Within DFT-r2SCAN, Sr2Au2Sb (P4/mbm) is found to have an average volume per atom of 27.7 Å^3/atom. orthorhombic Cs2AgPbBr3Cl3 (Fmm2) was studied in DFT (LDA), where its average volume per atom equals 30.6 Å^3/atom.